Simulation summary

Within r²SCAN, TiSnWO7 [P-1] is found to have a magnetic moment per atom of 0.00 μB/atom.
Mo3Bi [#10] was studied in r²SCAN+rVV10, where its magnetic moment per atom equals 0.00 μB/atom.
Within r²SCAN+rVV10, CuCoCr2Te6 [P-4m2] (remark: the magnetic order is undecided) is found to have a magnetic moment per atom of 0.55 μB/atom.
DyAl2PBr6 [#68] was studied in r²SCAN+rVV10 (remark: 4f moments left out), where its magnetic moment per atom equals 0.00 μB/atom.
Within r²SCAN+rVV10, TeSO [#4] is found to have a magnetic moment per atom of 0.00 μB/atom.
Ni3AlSn [#36] was studied in r²SCAN, where its magnetic moment per atom equals 0.00 μB/atom.
Cr2SnTe5 [#143] was studied in r²SCAN+rVV10 (remark: the magnetic order is undecided), where its magnetic moment per atom equals 0.72 μB/atom.
VSbP [#3] was studied in r²SCAN+rVV10 (remark: the magnetic order is undecided), where its magnetic moment per atom equals 0.09 μB/atom.
Within HSE06+D3, Tl6Se2S [#157] is found to have a magnetic moment per atom of 0.00 μB/atom.
InSi2Sb [#139] was studied in r²SCAN+rVV10, where its magnetic moment per atom equals 0.00 μB/atom.
Within r²SCAN, AlNbO3 [P-6m2] is found to have a magnetic moment per atom of 0.00 μB/atom.
Within r²SCAN+rVV10, LaSbTe3 [#13] is found to have a magnetic moment per atom of 0.00 μB/atom.
Within r²SCAN, Nd3Mn3Fe8B4 [#191] (remark: 4f moments left out) is found to have a magnetic moment per atom of 1.37 μB/atom.
NaHgIn3Sb4 [#215] was studied in r²SCAN+rVV10, where its magnetic moment per atom equals 0.00 μB/atom.
Within r²SCANh, GaTiTaO6 [P-421m] is found to have a magnetic moment per atom of 0.00 μB/atom.
Within r²SCAN, Li2ReCl6 [P-31m] is found to have a magnetic moment per atom of 0.00 μB/atom.
InVI3 [R3c] was studied in r²SCAN+U+rVV10, where its magnetic moment per atom equals 0.00 μB/atom.
Within r²SCAN, Sn5Ge4 [#147] is found to have a magnetic moment per atom of 0.00 μB/atom.
LiFe2TcO6 [#1] was studied in r²SCAN+U, where its magnetic moment per atom equals 0.20 μB/atom.
Ba6Bi2O11 [#1] was studied in r²SCAN, where its magnetic moment per atom equals 0.00 μB/atom.
Within GGA-PBEsol, Nb4VN6 [P-6c2] is found to have a magnetic moment per atom of 0.09 μB/atom.
In6B [#8] was studied in r²SCAN, where its magnetic moment per atom equals 0.00 μB/atom.
AuGaTiS4 [#186] was studied in r²SCAN+rVV10 (remark: the magnetic order is undecided), where its magnetic moment per atom equals 0.00 μB/atom.
Within r²SCAN, HfTi2N4 [#166] is found to have a magnetic moment per atom of 0.00 μB/atom.